1. K1 Po4 Te3 in R-3m: r2SCAN middle principal plasma frequency normalised by the highest 1, flat-surface solar absorptance 22 %, visible light transmittance of a film 10 nm thick 11 %, −ε1/ε2 at 633 nm 0.85, reflectance (633 nm) 81 %, 633 nm reflectivity contrast between light polarizations 4 points